Relaxed structures from a DFT study of Ca on Ga's site at the threading edge (a-type) dislocation in GaN (P63mc)

They can include metastable forms and reference structures, such as a clean host or a free molecule. Learned potentials proposed many of the starting structures, and made any amorphous part.

The defect in the dipole's cell (CaGa339N340, charge -1), relaxed in r2SCAN:
680
Lattice="27.1075 0 -0.0001 1.6682 27.6389 -0.0003 0 0 10.3674" pbc="T T T"
Ga 22.864 0.255 0.001
Ga 26.263 0.402 0.002
Ga 2.562 0.566 0
Ga 21.167 2.917 -0.001
Ga 24.505 2.99 -0.001
Ga 0.772 3.133 -0.001
Ga 18.018 8.405 0.001
Ga 21.155 8.374 0.001
Ga 24.295 8.433 0.001
Ga 14.923 8.531 0.001
Ga 27.395 8.577 0.001
Ga 11.906 8.735 0
Ga 19.607 11.145 0.004
Ga 22.687 11.162 0.003
Ga 16.559 11.269 0
Ga 25.737 11.302 0.004
Ga 21.139 13.885 0
Ga 27.14 14.286 -0.001
Ga 3.016 14.521 0
Ga 1.436 17.244 0.002
Ga 4.499 17.384 0.001
Ga 7.598 17.427 -0.001
Ga 2.863 20.098 0.001
Ga 6.023 20.172 0
Ga 21.198 22.337 0.016
Ga 22.876 25.138 0.005
Ga 26.306 25.312 0.004
Ga 2.595 25.473 0
Ga 22.627 16.663 0.068
Ga 23.842 19.768 0.078
Ga 21.091 19.205 0.261
N 18.017 8.411 1.949
N 21.155 8.376 1.95
N 14.919 8.544 1.948
N 27.4 8.59 1.948
N 3.308 8.819 1.937
N 11.899 8.757 1.941
N 6.122 9.209 1.889
N 9.078 9.157 1.896
N 19.611 11.157 1.942
N 22.682 11.173 1.943
N 16.569 11.285 1.941
N 25.727 11.319 1.945
N 13.578 11.506 1.94
N 1.611 11.557 1.941
N 4.547 11.845 1.925
N 10.649 11.801 1.926
N 7.607 11.942 1.921
N 21.137 13.902 1.928
N 18.122 14.007 1.931
N 24.156 14.034 1.932
N 15.151 14.259 1.937
N 27.127 14.305 1.943
N 3.003 14.54 1.938
N 12.18 14.505 1.935
N 6.057 14.665 1.935
N 9.142 14.654 1.934
N 19.644 16.694 1.901
N 16.721 17 1.931
N 25.538 17.047 1.93
N 13.737 17.236 1.935
N 1.434 17.261 1.944
N 4.497 17.393 1.942
N 7.598 17.434 1.941
N 10.692 17.382 1.939
N 18.378 19.735 1.895
N 15.398 19.959 1.925
N 26.874 19.968 1.936
N 2.872 20.098 1.946
N 12.321 20.098 1.938
N 6.024 20.17 1.947
N 9.184 20.171 1.944
N 17.605 22.505 1.938
N 14.207 22.727 1.945
N 16.14 0.248 1.963
N 19.497 0.178 1.965
N 22.863 0.226 1.966
N 12.743 0.43 1.963
N 26.263 0.368 1.964
N 2.561 0.534 1.965
N 9.336 0.632 1.968
N 5.962 0.673 1.969
N 17.848 2.914 1.961
N 21.166 2.896 1.961
N 14.509 3.02 1.963
N 24.504 2.964 1.962
N 0.774 3.102 1.963
N 11.113 3.217 1.968
N 4.191 3.285 1.968
N 7.654 3.441 1.981
N 19.532 5.621 1.958
N 22.796 5.637 1.958
N 16.266 5.685 1.959
N 26.082 5.73 1.96
N 12.967 5.832 1.964
N 2.302 5.895 1.963
N 9.57 6.101 1.976
N 5.718 6.17 1.973
N 24.295 8.437 1.95
N 22.605 16.711 1.995
N 23.868 19.802 2.015
N 21.187 22.34 1.98
N 24.754 22.542 1.961
N 28.131 22.716 1.957
N 4.338 22.842 1.955
N 7.622 22.892 1.954
N 10.901 22.855 1.951
N 19.464 25.109 1.965
N 22.877 25.114 1.972
N 16.042 25.289 1.956
N 26.309 25.279 1.965
N 2.596 25.443 1.961
N 12.646 25.491 1.958
N 5.961 25.57 1.961
N 9.298 25.591 1.961
N 21.075 19.54 2.062
Ga 19.503 2.024 2.591
Ga 16.161 2.095 2.59
Ga 22.846 2.068 2.592
Ga 26.221 2.202 2.594
Ga 12.777 2.274 2.592
Ga 2.517 2.372 2.595
Ga 5.945 2.533 2.597
Ga 9.353 2.491 2.597
Ga 21.166 4.736 2.592
Ga 17.884 4.754 2.592
Ga 24.459 4.801 2.593
Ga 0.677 4.935 2.593
Ga 14.584 4.86 2.592
Ga 4.074 5.124 2.596
Ga 11.216 5.057 2.597
Ga 7.672 5.306 2.635
Ga 16.424 7.523 2.595
Ga 19.575 7.46 2.595
Ga 22.743 7.475 2.595
Ga 25.899 7.566 2.595
Ga 1.897 7.715 2.595
Ga 13.322 7.66 2.595
Ga 4.897 7.927 2.594
Ga 10.306 7.871 2.597
Ga 18.055 10.246 2.595
Ga 21.152 10.21 2.595
Ga 24.245 10.274 2.596
Ga 15.005 10.386 2.593
Ga 27.297 10.43 2.595
Ga 12.012 10.603 2.59
Ga 3.179 10.659 2.59
Ga 6.096 10.995 2.589
Ga 9.095 10.956 2.59
Ga 19.606 12.98 2.592
Ga 22.68 12.999 2.595
Ga 16.569 13.118 2.59
Ga 25.713 13.155 2.594
Ga 1.583 13.403 2.591
Ga 13.591 13.354 2.587
Ga 10.624 13.618 2.59
Ga 4.559 13.656 2.592
Ga 7.597 13.743 2.591
Ga 21.12 15.705 2.591
Ga 18.104 15.827 2.583
Ga 24.171 15.854 2.597
Ga 15.159 16.106 2.584
Ga 27.102 16.153 2.591
Ga 12.177 16.338 2.588
Ga 2.998 16.369 2.593
Ga 6.056 16.485 2.592
Ga 9.134 16.475 2.59
Ga 19.644 18.48 2.603
Ga 22.557 18.541 2.628
Ga 16.817 18.853 2.564
Ga 25.44 18.886 2.602
Ga 1.353 19.098 2.59
Ga 13.822 19.076 2.582
Ga 4.463 19.223 2.59
Ga 10.736 19.214 2.586
Ga 7.604 19.263 2.589
Ga 19.271 21.419 2.571
Ga 23.085 21.529 2.582
Ga 15.834 21.759 2.562
Ga 26.5 21.77 2.58
Ga 2.714 21.923 2.585
Ga 12.519 21.923 2.577
Ga 5.991 22.001 2.586
Ga 9.25 22.002 2.584
Ga 21.17 24.196 2.575
Ga 17.714 24.335 2.572
Ga 24.634 24.365 2.587
Ga 28.043 24.542 2.589
Ga 14.301 24.558 2.578
Ga 4.303 24.675 2.588
Ga 7.632 24.729 2.587
Ga 10.951 24.691 2.584
Ga 19.476 26.964 2.587
Ga 22.854 26.966 2.588
Ga 16.078 27.131 2.585
Ga 26.26 27.112 2.592
Ga 2.558 27.275 2.592
Ga 12.673 27.335 2.587
Ga 5.952 27.413 2.591
Ga 9.309 27.438 2.59
Ga 7.585 8.45 2.721
N 17.886 4.771 4.55
N 21.167 4.754 4.55
N 24.457 4.822 4.549
N 16.429 7.518 4.539
N 19.576 7.46 4.541
N 22.741 7.477 4.541
N 13.338 7.647 4.535
N 25.891 7.564 4.539
N 1.876 7.703 4.533
N 10.335 7.845 4.527
N 4.858 7.899 4.522
N 7.578 8.154 4.515
N 18.047 10.231 4.535
N 21.151 10.2 4.536
N 24.251 10.26 4.536
N 14.994 10.364 4.534
N 27.305 10.41 4.535
N 3.188 10.638 4.53
N 11.999 10.579 4.531
N 9.076 10.908 4.51
N 6.109 10.953 4.506
N 19.594 12.958 4.526
N 22.687 12.98 4.532
N 16.548 13.092 4.528
N 25.732 13.129 4.531
N 13.569 13.326 4.53
N 1.601 13.378 4.534
N 4.574 13.632 4.524
N 10.605 13.591 4.524
N 7.594 13.72 4.52
N 21.108 15.67 4.502
N 18.079 15.794 4.515
N 24.193 15.824 4.514
N 15.139 16.076 4.525
N 27.116 16.126 4.537
N 12.16 16.314 4.529
N 3.01 16.35 4.534
N 6.06 16.471 4.531
N 9.126 16.459 4.53
N 19.621 18.426 4.506
N 16.802 18.816 4.501
N 25.432 18.856 4.532
N 1.353 19.084 4.538
N 13.813 19.054 4.527
N 4.465 19.217 4.539
N 10.731 19.204 4.534
N 7.603 19.258 4.537
N 15.822 21.765 4.537
N 2.714 21.935 4.548
N 12.516 21.931 4.542
N 5.991 22.012 4.546
N 9.25 22.011 4.544
N 17.709 24.381 4.545
N 14.296 24.588 4.546
N 10.948 24.713 4.548
N 16.158 2.122 4.554
N 19.503 2.052 4.554
N 22.849 2.1 4.554
N 26.222 2.237 4.554
N 12.772 2.306 4.558
N 2.518 2.406 4.559
N 9.348 2.516 4.567
N 5.946 2.557 4.567
N 14.587 4.878 4.552
N 0.672 4.958 4.551
N 4.069 5.149 4.56
N 11.217 5.082 4.561
N 7.663 5.318 4.593
N 22.562 18.499 4.573
N 19.219 21.459 4.551
N 23.09 21.574 4.551
N 26.5 21.784 4.553
N 21.179 24.233 4.555
N 24.639 24.41 4.554
N 28.046 24.575 4.553
N 4.306 24.701 4.552
N 7.633 24.75 4.55
N 19.476 26.995 4.557
N 22.858 27.005 4.556
N 16.071 27.168 4.553
N 26.264 27.154 4.555
N 2.562 27.312 4.555
N 5.955 27.442 4.557
N 12.666 27.366 4.555
N 9.307 27.463 4.557
Ga 19.497 0.202 5.182
Ga 16.138 0.271 5.179
Ga 22.865 0.258 5.184
Ga 26.264 0.403 5.184
Ga 12.742 0.457 5.18
Ga 2.562 0.566 5.184
Ga 5.961 0.694 5.183
Ga 9.335 0.652 5.181
Ga 17.848 2.933 5.181
Ga 21.167 2.917 5.182
Ga 14.509 3.043 5.18
Ga 24.505 2.991 5.182
Ga 0.772 3.133 5.182
Ga 11.112 3.245 5.18
Ga 4.191 3.319 5.181
Ga 7.653 3.45 5.182
Ga 19.533 5.631 5.182
Ga 22.795 5.649 5.182
Ga 16.271 5.692 5.18
Ga 26.077 5.743 5.179
Ga 12.974 5.84 5.175
Ga 2.295 5.907 5.173
Ga 9.567 6.121 5.172
Ga 5.721 6.202 5.17
Ga 18.018 8.405 5.184
Ga 21.155 8.374 5.185
Ga 24.294 8.434 5.185
Ga 14.922 8.53 5.184
Ga 27.395 8.577 5.184
Ga 11.906 8.735 5.183
Ga 3.297 8.798 5.181
Ga 9.042 9.098 5.165
Ga 6.146 9.154 5.16
Ga 19.606 11.145 5.185
Ga 22.687 11.163 5.187
Ga 16.558 11.267 5.184
Ga 25.736 11.304 5.186
Ga 1.618 11.537 5.182
Ga 13.566 11.484 5.18
Ga 4.563 11.819 5.178
Ga 10.627 11.772 5.177
Ga 7.603 11.918 5.176
Ga 21.134 13.885 5.193
Ga 18.107 13.985 5.181
Ga 24.169 14.018 5.196
Ga 15.134 14.237 5.177
Ga 27.138 14.284 5.183
Ga 3.015 14.521 5.183
Ga 12.163 14.483 5.18
Ga 9.133 14.639 5.181
Ga 6.061 14.651 5.182
Ga 19.635 16.649 5.189
Ga 22.608 16.646 5.17
Ga 16.711 16.983 5.169
Ga 25.535 17.024 5.195
Ga 1.435 17.246 5.185
Ga 13.729 17.217 5.178
Ga 4.499 17.384 5.185
Ga 7.597 17.427 5.183
Ga 10.687 17.371 5.181
Ga 18.379 19.704 5.194
Ga 23.844 19.788 5.18
Ga 15.415 19.942 5.172
Ga 26.848 19.955 5.193
Ga 2.861 20.097 5.185
Ga 12.329 20.093 5.177
Ga 6.021 20.172 5.183
Ga 9.186 20.172 5.181
Ga 21.284 22.385 5.235
Ga 17.614 22.526 5.179
Ga 24.751 22.572 5.201
Ga 14.218 22.742 5.172
Ga 28.123 22.737 5.182
Ga 4.335 22.859 5.182
Ga 7.623 22.907 5.18
Ga 10.906 22.869 5.177
Ga 19.466 25.125 5.18
Ga 22.884 25.15 5.186
Ga 16.046 25.313 5.177
Ga 26.307 25.314 5.186
Ga 2.594 25.472 5.184
Ga 12.649 25.512 5.177
Ga 5.962 25.593 5.182
Ga 9.3 25.611 5.18
Ga 21.053 19.329 5.288
N 22.594 16.488 7.023
N 23.979 19.971 7.04
N 19.497 0.186 7.148
N 22.871 0.241 7.149
N 16.14 0.25 7.146
N 12.745 0.428 7.147
N 26.27 0.378 7.147
N 2.563 0.536 7.148
N 17.847 2.916 7.145
N 21.167 2.899 7.145
N 14.508 3.02 7.146
N 24.508 2.969 7.145
N 0.777 3.105 7.146
N 19.531 5.62 7.141
N 22.796 5.636 7.142
N 16.264 5.683 7.143
N 26.084 5.73 7.143
N 12.966 5.832 7.148
N 2.305 5.895 7.147
N 18.014 8.405 7.132
N 21.154 8.371 7.133
N 24.297 8.432 7.133
N 14.918 8.543 7.132
N 27.404 8.585 7.131
N 3.309 8.819 7.121
N 11.898 8.756 7.125
N 6.122 9.209 7.072
N 9.078 9.156 7.08
N 19.602 11.138 7.124
N 22.683 11.158 7.125
N 16.567 11.283 7.125
N 25.735 11.303 7.127
N 13.575 11.503 7.123
N 1.612 11.558 7.126
N 4.548 11.845 7.108
N 10.648 11.8 7.11
N 7.607 11.941 7.105
N 21.114 13.849 7.118
N 18.12 14.007 7.115
N 24.178 13.989 7.126
N 15.143 14.249 7.119
N 27.128 14.307 7.127
N 3.005 14.54 7.121
N 12.178 14.503 7.119
N 6.057 14.665 7.118
N 9.141 14.654 7.118
N 19.662 16.695 7.11
N 16.705 16.977 7.109
N 25.514 17.061 7.138
N 13.731 17.233 7.12
N 1.431 17.26 7.126
N 4.495 17.392 7.127
N 7.596 17.434 7.125
N 10.689 17.382 7.123
N 18.275 19.69 7.109
N 20.87 19.841 7.052
N 15.369 19.954 7.11
N 26.899 19.976 7.129
N 2.878 20.099 7.13
N 12.308 20.099 7.121
N 6.025 20.171 7.13
N 9.18 20.171 7.128
N 17.626 22.488 7.13
N 14.212 22.723 7.133
N 28.141 22.725 7.139
N 4.341 22.843 7.139
N 7.623 22.893 7.138
N 10.902 22.855 7.136
N 19.476 25.115 7.149
N 16.049 25.285 7.142
N 26.326 25.306 7.147
N 2.6 25.448 7.145
N 12.648 25.489 7.142
N 5.962 25.571 7.145
N 9.299 25.591 7.144
N 9.336 0.631 7.152
N 5.963 0.673 7.153
N 11.113 3.216 7.152
N 4.192 3.286 7.152
N 7.654 3.441 7.165
N 9.569 6.1 7.16
N 5.719 6.17 7.157
N 21.313 22.436 7.171
N 24.795 22.616 7.155
N 22.898 25.158 7.154
Ga 19.633 18.513 7.715
Ga 19.454 21.305 7.675
Ga 23.143 21.575 7.748
Ga 15.858 21.747 7.739
Ga 19.501 2.029 7.775
Ga 16.159 2.095 7.774
Ga 22.849 2.078 7.776
Ga 26.224 2.208 7.778
Ga 12.777 2.273 7.776
Ga 2.518 2.374 7.779
Ga 5.946 2.533 7.781
Ga 9.353 2.49 7.78
Ga 21.166 4.737 7.776
Ga 17.883 4.755 7.776
Ga 24.46 4.804 7.777
Ga 0.679 4.937 7.776
Ga 14.583 4.859 7.775
Ga 4.075 5.124 7.78
Ga 11.216 5.056 7.781
Ga 7.673 5.306 7.819
Ga 16.421 7.52 7.779
Ga 19.574 7.457 7.778
Ga 22.744 7.474 7.778
Ga 25.901 7.565 7.779
Ga 1.9 7.714 7.779
Ga 13.322 7.659 7.779
Ga 4.898 7.927 7.777
Ga 10.305 7.87 7.781
Ga 18.049 10.236 7.779
Ga 21.15 10.204 7.778
Ga 24.248 10.268 7.779
Ga 15.003 10.385 7.777
Ga 27.303 10.423 7.779
Ga 12.01 10.601 7.774
Ga 3.181 10.66 7.774
Ga 6.097 10.995 7.772
Ga 9.094 10.955 7.774
Ga 19.588 12.955 7.779
Ga 22.681 12.984 7.773
Ga 16.566 13.118 7.773
Ga 25.73 13.136 7.781
Ga 13.585 13.348 7.771
Ga 1.584 13.406 7.774
Ga 10.622 13.617 7.774
Ga 4.56 13.656 7.776
Ga 7.597 13.742 7.775
Ga 21.131 15.654 7.772
Ga 18.103 15.829 7.765
Ga 24.148 15.825 7.767
Ga 15.148 16.092 7.766
Ga 27.09 16.16 7.774
Ga 12.172 16.336 7.771
Ga 2.995 16.368 7.776
Ga 6.055 16.485 7.775
Ga 9.131 16.474 7.774
Ca 22.492 18.549 7.795
Ga 16.761 18.817 7.768
Ga 25.414 18.941 7.759
Ga 1.361 19.096 7.776
Ga 13.803 19.075 7.767
Ga 4.466 19.223 7.774
Ga 10.729 19.213 7.771
Ga 7.602 19.263 7.773
Ga 26.505 21.785 7.758
Ga 2.716 21.924 7.768
Ga 12.522 21.922 7.76
Ga 5.992 22.001 7.77
Ga 9.251 22.002 7.768
Ga 21.2 24.246 7.774
Ga 17.732 24.314 7.753
Ga 24.65 24.414 7.777
Ga 28.048 24.549 7.772
Ga 14.307 24.554 7.761
Ga 4.305 24.676 7.772
Ga 7.633 24.729 7.771
Ga 10.952 24.691 7.768
Ga 19.475 26.969 7.769
Ga 22.861 26.993 7.775
Ga 16.081 27.127 7.769
Ga 26.269 27.13 7.776
Ga 2.561 27.279 7.776
Ga 12.675 27.334 7.771
Ga 5.953 27.413 7.775
Ga 9.309 27.438 7.774
Ga 7.585 8.449 7.904
N 19.692 18.448 9.646
N 16.158 2.122 9.738
N 19.503 2.052 9.739
N 22.849 2.099 9.739
N 26.222 2.237 9.738
N 12.773 2.306 9.741
N 2.518 2.406 9.742
N 17.886 4.771 9.734
N 21.167 4.754 9.734
N 24.457 4.822 9.734
N 14.587 4.878 9.736
N 0.672 4.958 9.735
N 4.069 5.149 9.744
N 11.217 5.082 9.745
N 16.429 7.518 9.724
N 19.576 7.46 9.725
N 22.741 7.477 9.725
N 13.338 7.647 9.719
N 25.892 7.563 9.723
N 1.877 7.703 9.717
N 10.335 7.845 9.711
N 4.858 7.899 9.706
N 7.578 8.154 9.699
N 18.048 10.232 9.72
N 21.15 10.199 9.72
N 24.252 10.259 9.721
N 14.995 10.365 9.718
N 27.307 10.408 9.72
N 3.188 10.638 9.713
N 11.999 10.58 9.715
N 9.077 10.909 9.694
N 6.109 10.953 9.69
N 19.594 12.959 9.715
N 22.688 12.974 9.712
N 16.55 13.095 9.711
N 25.738 13.126 9.719
N 13.571 13.327 9.714
N 1.601 13.379 9.717
N 4.574 13.632 9.708
N 10.606 13.591 9.708
N 7.595 13.72 9.704
N 21.144 15.682 9.71
N 18.086 15.797 9.695
N 24.176 15.826 9.712
N 15.146 16.078 9.71
N 27.116 16.128 9.717
N 3.01 16.35 9.717
N 12.163 16.315 9.713
N 6.06 16.471 9.715
N 9.128 16.459 9.714
N 16.828 18.815 9.706
N 25.42 18.882 9.71
N 1.358 19.082 9.724
N 13.824 19.056 9.714
N 4.467 19.217 9.723
N 10.735 19.204 9.719
N 7.605 19.258 9.722
N 19.285 21.467 9.699
N 15.839 21.763 9.718
N 26.506 21.791 9.733
N 2.715 21.936 9.733
N 12.521 21.93 9.725
N 5.993 22.012 9.73
N 9.252 22.011 9.728
N 17.714 24.379 9.727
N 24.638 24.414 9.746
N 14.298 24.586 9.729
N 28.046 24.577 9.737
N 4.306 24.701 9.736
N 7.633 24.75 9.734
N 10.949 24.712 9.732
N 19.476 26.996 9.74
N 22.856 27.002 9.745
N 16.072 27.167 9.737
N 26.265 27.154 9.741
N 2.562 27.313 9.739
N 5.955 27.442 9.741
N 12.667 27.365 9.739
N 9.307 27.463 9.741
N 9.348 2.515 9.751
N 5.946 2.557 9.751
N 7.663 5.318 9.777
N 23.111 21.539 9.754
N 21.176 24.224 9.754
N 22.609 18.472 9.97
Ga 9.043 9.098 10.349
Ga 6.146 9.154 10.344
Ga 19.642 16.658 10.347
Ga 18.435 19.718 10.327
Ga 17.634 22.521 10.331
Ga 14.225 22.74 10.35
Ga 19.497 0.201 10.366
Ga 16.138 0.271 10.363
Ga 12.742 0.456 10.363
Ga 5.962 0.694 10.366
Ga 9.336 0.651 10.365
Ga 17.848 2.933 10.365
Ga 14.509 3.043 10.364
Ga 11.112 3.245 10.364
Ga 4.191 3.319 10.365
Ga 7.653 3.45 10.366
Ga 19.533 5.631 10.366
Ga 22.795 5.649 10.366
Ga 16.271 5.693 10.364
Ga 26.077 5.743 10.363
Ga 12.974 5.84 10.359
Ga 2.295 5.907 10.358
Ga 9.567 6.121 10.356
Ga 5.721 6.202 10.354
Ga 3.297 8.799 10.365
Ga 1.618 11.538 10.365
Ga 13.567 11.485 10.364
Ga 4.563 11.819 10.361
Ga 10.627 11.772 10.361
Ga 7.604 11.918 10.36
Ga 18.109 13.989 10.366
Ga 24.171 14.014 10.365
Ga 15.136 14.238 10.362
Ga 12.164 14.484 10.364
Ga 9.134 14.639 10.365
Ga 6.061 14.652 10.366
Ga 16.718 16.982 10.361
Ga 25.534 17.036 10.354
Ga 13.734 17.217 10.362
Ga 10.689 17.371 10.366
Ga 15.433 19.943 10.355
Ga 26.854 19.961 10.361
Ga 12.336 20.093 10.362
Ga 9.189 20.172 10.365
Ga 24.743 22.566 10.365
Ga 28.123 22.738 10.365
Ga 4.335 22.859 10.365
Ga 7.624 22.907 10.364
Ga 10.909 22.868 10.36
Ga 19.466 25.127 10.362
Ga 16.048 25.311 10.356
Ga 12.65 25.511 10.36
Ga 5.962 25.593 10.365
Ga 9.3 25.61 10.364
